CuAu-I ordered In0.5Ga0.5As [P-4m2], H_i–H_i pair, ordered model with indium and gallium on alternate (001) planes (actual alloy mostly disordered), defect charge 0 / DFT-r2SCAN (remark: such values missed their lab check, which had only other elements; one k-point can split like atoms by about 0.3 eV) / mean initial-state In 3d binding energy shift of 2 atoms at 2.9 Å from the defect centre, relative to the pristine crystal 0.04 eV / mean initial-state In 3d binding energy shift of 2 atoms at 3.0 Å from the defect centre, relative to the pristine crystal 0.03 eV / mean initial-state Ga 2p binding energy shift of 2 atoms at 3.0 Å from the defect centre, relative to the pristine crystal 0.07 eV / mean initial-state Ga 2p binding energy shift of 4 atoms at 5.1 Å from the defect centre, relative to the pristine crystal -0.07 eV
InGaZnO4 [P2/m], F on O's site next to Li on Zn's site, Ga and Zn ordered in rows, charge 0, on the O site with 1 Zn at 1.98 Å and 3 In at 2.15 to 2.17 Å / DFT-r2SCAN (remark: such values missed their lab check, which had only other elements) / In 3d binding energy shift relative to defect-free bulk in the initial-state approximation (single atom 2.9 Å from the defect centre) 0.34 eV / mean initial-state In 3d binding energy shift of 2 atoms at 3.0 Å from the defect centre, relative to the pristine crystal 0.33 eV / Zn 2p binding energy shift relative to defect-free bulk in the initial-state approximation (single atom 3.4 Å from the defect centre) -0.13 eV / Ga 2p binding energy shift relative to defect-free bulk in the initial-state approximation (single atom 3.8 Å from the defect centre) -0.23 eV / Ga 2p binding energy shift relative to defect-free bulk in the initial-state approximation (single atom 3.9 Å from the defect centre) -0.23 eV / Zn 2p binding energy shift relative to defect-free bulk in the initial-state approximation (single atom 3.9 Å from the defect centre) -0.20 eV
bixbyite In2O3 [Ia-3], Ge_In–N_O pair, 0 charge state, on the 6-fold coordinated In site (In–O = 2.18 Å) / DFT-r2SCAN (remark: such values missed their lab check, which had only other elements) / mean initial-state In 3d binding energy shift of 2 atoms at 2.6 Å from the defect centre, relative to the pristine crystal -0.12 eV / In 3d binding energy shift relative to defect-free bulk in the initial-state approximation (single atom 2.9 Å from the defect centre) -0.16 eV / In 3d binding energy shift relative to defect-free bulk in the initial-state approximation (single atom 3.4 Å from the defect centre) 0.08 eV / In 3d binding energy shift relative to defect-free bulk in the initial-state approximation (single atom 3.5 Å from the defect centre) 0.09 eV / In 3d binding energy shift relative to defect-free bulk in the initial-state approximation (single atom 4.1 Å from the defect centre) 0.15 eV
In1 P1, point defect P_i, defect charge of -1 / DFT-r2SCAN (remark: such values missed their lab check, which had only other elements; one k-point can split like atoms by about 0.3 eV) / mean initial-state In 3d binding energy shift of 2 atoms at 4.7 Å from the defect centre, relative to the pristine crystal -0.15 eV / mean initial-state In 3d binding energy shift of 2 atoms at 4.8 Å from the defect centre, relative to the pristine crystal -0.20 eV